Computed values

| Formula | Symmetry | Case | Method | Work function φ [eV] |
|---|---|---|---|---|
| Y3Cu2Al9 | Immm | (001) surface | DFT-r2SCAN | 3.68 |
| Ca4InO | Cmcm | (110) surface | r²SCAN+rVV10 | 2.83 |
| tetragonal RhHg₂ (100) | P4/mmm | - | r²SCAN+rVV10 | 4.34 |
| tetragonal ThOs₂P₂ (112) | P4/nmm | - | DFT-r2SCAN | 4.08 |
| tetragonal Ta₄PtZn₂ (110) | I4/mmm | - | DFT-r2SCAN | 4.88 |
| skutterudite nickel triphosphide (100) | - | treated as non-magnetic | DFT-r2SCAN | 5.25 |
| Heusler Ni₂TiIn (110) | - | treated as non-magnetic | DFT-r2SCAN | 4.40 |
| Ta3NbRe4 | I4/mmm | (114) surface | DFT-r2SCAN | 4.77 |
| monoclinic HfTi₂N₃ (131) | C2/m | - | DFT-r2SCAN | 2.46 |
| orthorhombic Ac₂PtN₃ (101) | Immm | - | r²SCAN+rVV10 | 1.82 |
| monoclinic ScTiCo₂Si₂ (100) | P2₁/m | - | DFT-r2SCAN | 2.59 |
| orthorhombic Ba₂RhHO₂ (001) | Immm | - | DFT-r2SCAN | 1.87 |
| cubic LiCu₃ (221) | Pm3̄m | - | DFT-r2SCAN | 3.85 |
| rhombohedral Ni₂IrPt (0001) | R3̄m | - | DFT-r2SCAN | 5.11 |
| monoclinic LuZrCo₂Si₂ (101̄) | P2₁/m | - | DFT-r2SCAN | 3.23 |
| Ta2CN | I41/amd | (105) surface | DFT-r2SCAN | 3.48 |